Computed values

## the gas-phase ion-pair formation e⁻ + Pt(O2CH)2 → Pt(O2CH)⁺ + O2CH⁻ + e⁻
PBE0-D3(BJ)//ωB97X-D3(BJ) results
remark: not checked against measurements
0 K thermochemical threshold energy: 9.77 eV

## MoS$_{2}$ monolayer, one impact of a neutral 15 eV Ar atom, incident along the normal, aimed at a point 0.1 Å from the highest Mo atom, on a line that passes 1.77 Å from S at the top and 1.80 Å from S at the top, slab at 0 K, at the moment of the greatest force on the projectile
r2SCAN molecular dynamics results
remark: one trajectory, not a mean
net force on the projectile: 14.5 eV/Å
d(projectile–nearest S): 2.16 Å
projectile position along the inward surface normal, with the highest host atom as zero: -0.98 Å
E$_{kin}$ of the projectile: 4.66 eV

## amorphous phase of InGaZnO$_{4}$ (270 K/ps quench), O atom (neighbours Zn at 2.00 Å (which has 4 O), In at 2.04 Å (5 O), Ga at 2.04 Å (5 O), In at 2.33 Å (5 O); 2.92 Å from the defect) at an O vacancy (charge 0; the missing O was bonded to 2 In and 2 Zn; nearest metals Zn at 1.7 Å, In at 1.9 Å, In at 2.1 Å, Zn at 2.6 Å and Zn at 3.2 Å)
r2SCAN with half a core hole results
remark: such values missed their lab check; a learned potential made the glass
O K-edge NEXAFS onset shift referenced to the same atom without the defect: -1.07 eV
shift in the center of gravity of the O K-edge absorption relative to the same atom without the defect: -0.16 eV

## pristine (001) facet of β-phase Mo$_{2}$N, surface Mo atom (bonded to 3 N; 2.2 Å below the surface's top heavy atom; one of 16 alike)
r2SCAN+rVV10 results
length of the shortest molybdenum–nitrogen bond: 2.13 Å
longest Mo–N bond length: 2.18 Å

## amorphous In-Ga-Zn oxide (In:Ga:Zn = 2:1:1), In atom (bonded to 6 O; 2.57 Å from the defect) at interstitial H (charge -1; as a hydroxyl; nearest metals Zn at 2.3 Å, In at 2.6 Å, In at 2.7 Å, In at 3.0 Å and In at 3.0 Å)
r2SCAN results
remark: such values missed their lab check, which had only other elements; a learned potential made the glass; it may ionize in a larger cell; metals trap two of the electrons, and in HSE06 such forms are almost never as stable as charge +1
¹¹⁵In quadrupolar coupling constant C_Q: 317 MHz
quadrupolar asymmetry: 0.47

## NbBr$_{4}$ (C2/m)
RPBE//rev-vdW-DF2 results
remark: not checked against measurements
harmonic-phonon reaction enthalpy for formation from solid Nb and Br$_{2}$ gas (298 K, 1 bar): -0.855 eV atom⁻¹

## Rh (Fm$\bar{3}$m), free-standing 0.43 nm diameter [100] nanowire, 4 atoms/cell
r2SCAN results
remark: magnetic here, unlike the bulk, perhaps spuriously
max. site magnetic moment: 1.45 μB
net total of the atom-resolved magnetic moments (4-atom cell): 5.80 μB

## V_O with added N near the a-HfO$_{2}$/a-InGa$_{3}$Zn$_{2}$O$_{8}$ interface, 5.8 Å into the a-HfO$_{2}$ from interface 1
r2SCAN results
remark: one site in one model; shallow levels aren't counted; includes a wider rearrangement of the stack
energetically favored charge state with the Fermi level at the top of the valence band of amorphous InGa$_{3}$Zn$_{2}$O$_{8}$: 4 e
q at E$_{F}$ = E$_{CBM}$ of amorphous InGa$_{3}$Zn$_{2}$O$_{8}$: 2 e

## silicon-rich amorphous SiN:H containing 13 at.% hydrogen (modeled as Si$_{52}$N$_{56}$H$_{16}$), reaction Si-Si + H2O → Si-OH + H-Si of one molecule with one Si-Si bond, at one 2.58 Å bond picked as typical, with the attacked Si bonded to 3 N and 1 Si, and the leaving Si to 3 N and 1 Si at angles of 100°, 117° and 123° to the bond, in the product
r2SCAN+rVV10 results
remark: the glass is a bond-switching model; other bonds change too
Si···Si separation between the attacked centre and the departing atom: 3.71 Å
d(Si–O) between the attacked atom and the O from the molecule: 1.72 Å
separation of the migrating hydrogen from the molecule-derived oxygen: 1.88 Å
Si(leaving)–H(transferred) distance: 1.42 Å

## simulation model 2 of a non-crystalline SiO$_{2}$ layer over non-crystalline InGaZnO$_{4}$, O atom (bonded to 1 Si at 1.62 Å and 2 In at 2.25 to 2.32 Å; 4.1 Å from the defect's centre; 0.5 Å into the amorphous InGaZnO4 from the interface) at an O vacancy with added H (charge +1; 2.8 Å into the amorphous SiO2 from the interface) in a stack
HSE06 ΔSCF results
remark: atoms' shifts narrowly missed their lab check; one small model of the interface; atoms move off their sites
O 1s XPS peak shift toward higher binding energy from the average position inside the amorphous InGaZnO$_{4}$ before the defect is introduced: 1.09 eV

## gas-phase dissociative ionization e⁻ + ZrMeCl3 → ZrMeCl2 + Cl⁺ + 2 e⁻
PBE0-D3(BJ)//ωB97X-D3(BJ) results
remark: not checked against measurements
0 K thermochemical threshold energy: 18.05 eV

## GaSb (F-43m), coherent twin boundary on (111), a rotation twin, with 10×10²⁰ free holes per cm³
PBEsol on r2SCAN geometries results
remark: not checked against measurements
fault energy per unit area: 20.6 mJ/m²

## zincblende SiGe, substitutional palladium on the silicon site (Pd$_\text{Si}$), alloy with ordered site occupancy, spin-only moment 1 μ_B at charge state +1, 0 μ_B at charge state 0
r2SCAN results
remark: the same atoms are lower as another defect; the spin is unsure
generalised configuration coordinate offset ΔQ between the +1 and 0 charge states: 3.62 amu^½ Å
largest atomic displacement between the +1 and 0 charge states: 0.15 Å

## Cu (Fm$\bar{3}$m), Si-F pair (Si on Cu's site and F on Cu's site), 108-atom host supercell
PBEsol on rescaled r2SCAN geometries results
remark: the same calculation in r2SCAN missed its lab check on indium's pairs in Cu and Ag
maximum binding energy among the configurations examined (attraction positive): 0.104 eV

## the gas-phase reaction Sn(acnac)2 → Sn(acnac) + acnac, acnac: 4-methylamino-3-penten-2-onato
a collision-limit estimate on CCSD(T)//PBE0-D3(BJ) results
remark: not checked against measurements
log₁₀ of the upper-bound high-pressure-limit rate coefficient in s⁻¹ at 200 °C: -14.2
log₁₀ of the upper-bound high-pressure-limit rate coefficient in s⁻¹ at 300 °C: -7.9
log₁₀ of the upper-bound high-pressure-limit rate coefficient in s⁻¹ at 400 °C: -3.6

## the transition state of the gas-phase abstraction Ru(PhEt)(chd) + H → Ru(cyclo[C(CHCH3)CHCHCHCHCH])(chd) + H2, doublet path; PhEt: ethylbenzene, chd: 1,3-cyclohexadiene
ωB97X-D3(BJ) results
imag. freq. (abs. value): 1394 cm⁻¹
sum of Hirshfeld atomic charges Σq over the fragment from reactant 1: 0.02 e
total spin population on the atoms of the first reactant: 0.55